Computed values

In at the coincidence-site interface joining Mo(001) to TiN(001) (solute replacing Mo, d = 1.2 Å from the interface plane, solute density 1/0.79 nm⁻², coincidence cell 8:9, twist 45°, ε(TiN) = -0.7%, -0.7%) was studied in DFT (r2SCAN) (remark: not checked against measurements; an idealized interface, with no sites tried inside the TiN), where its energy change on moving the solute from a substitutional site in bulk Mo to the segregation site equals -0.63 eV.
La at the Σ9 (114)[1-10] symmetric tilt grain boundary in bcc Mo (substituting for Mo 1.3 Å from the boundary plane, one solute atom per 0.84 nm²) was studied in DFT (r2SCAN) (remark: this method missed its lab check), where its energy change on moving the solute from a substitutional site in bulk Mo to the segregation site equals -2.10 eV.
Within DFT (r2SCAN), silver at the coincidence-lattice interface of molybdenum (110) with the (0001) face of β-phase Si<sub>3</sub>N<sub>4</sub> (most favourable interstitial site, a single solute atom per 1.05 nm², 15:2 in-plane cell ratio, misoriented by 19.5°, Si<sub>3</sub>N<sub>4</sub> strained 3.6%/1.5%) (remark: not checked against measurements; an idealized interface, with no sites tried inside the Si3N4) is found to have an energy change on moving the solute from a substitutional site in bulk Mo to the segregation site of -0.76 eV.
Within RPBE, Zn at the coincidence interface of Mo(110) with bcc Ta(110) (one solute atom per 0.63 nm², matched at 9:8 surface cells, rotated by 19.5°, Ta strained by 1.1% and 1.1%) (remark: not checked against measurements; an idealized interface, with no sites tried inside the Ta; an atom of the conductor has entered the other material) is found to have an E<sub>seg</sub>,min (from a bulk Mo substitutional site, negative if bound) of -0.30 eV.